Calculated properties

When Zr substituting for Hf at the (-111) twin boundary in monoclinic HfO2 (substituting for Hf 1.0 Å from the boundary plane, charge 0, one solute atom per 1.32 nm²) is calculated with r2SCAN meta-GGA (remark: not checked against measurements), the segregation energy from a substitutional site in bulk HfO2 (negative if bound) is -0.11 eV.